First-principles data

r2SCAN+D4 gives orthorhombic PSF$_{3}$ (trifluorophosphine sulfide) (Pmn2$_{1}$, no. 31) (remark: without LO-TO splitting) a top zone-centre optical mode of 952 1/cm.

r²SCAN gives SrBi2SnO6 (R3) (at 4 GPa) (remark: without LO-TO splitting) a top zone-centre optical mode of 613 1/cm.

GGA-PBEsol predicts that SrSnHgO2Br2 (Cm) (on the lattice of SrSnHgO2Cl2) (remark: without LO-TO splitting) has a top zone-centre optical mode of 549 1/cm.

GGA-PBEsol predicts that orthorhombic Ni$_{2}$Fe$_{3}$Ta (Fmm2, no. 42) (remark: without LO-TO splitting) has a top zone-centre optical mode of 391 1/cm.

PET-OMAD-S (machine-learned potential) predicts that orthorhombic NbSi$_{3}$CGe$_{3}$ (Amm2, no. 38) (remark: without LO-TO splitting) has a top zone-centre optical mode of 768 1/cm.

r²SCAN gives rhombohedral BiMgLi (R$\bar{3}$m, no. 166) (remark: without LO-TO splitting) a top zone-centre optical mode of 295 1/cm.

LDA predicts that 4H-metallic silver (P6$_{3}$/mmc, no. 194) (-2% (0001) biaxial strain) (remark: without LO-TO splitting) has a top zone-centre optical mode of 188 1/cm.

GGA-PBEsol predicts that orthorhombic Ag$_{2}$GeSeTe$_{2}$ (Cmc2$_{1}$, no. 36) (remark: without LO-TO splitting) has a top zone-centre optical mode of 232 1/cm.

HSE predicts that Ti2Cu2Si2AsP (P4mm) (remark: without LO-TO splitting) has a top zone-centre optical mode of 383 1/cm.

B3LYP gives NaLiTeO4 (I-4) (remark: without LO-TO splitting) a top zone-centre optical mode of 786 1/cm.

r²SCAN predicts that cubic HfNH (F$\bar{4}$3m, no. 216) (remark: without LO-TO splitting) has a top zone-centre optical mode of 1192 1/cm.

GGA-PBEsol predicts that chalcopyrite CuAlSe2 (I-42d) (-1% biaxial strain in the (100) plane) (remark: without LO-TO splitting) has a top zone-centre optical mode of 361 1/cm.